First-principles data

SrAlSiN3 (Cc), temperature: 600, bands: hse06, carriers: holes, doping: 19 | phonons at Γ and the response to a field (r2SCAN) | static permittivity entered in the AMSET transport calculation: 11.9 | effective polar phonon energy: 64 meV
AgZn2InS4 (I-4), temperature: 900, bands: hse06, carriers: holes, doping: 19 | phonons at Γ and the response to a field (r2SCAN) | static permittivity entered in the AMSET transport calculation: 9.2 | effective polar phonon energy: 37 meV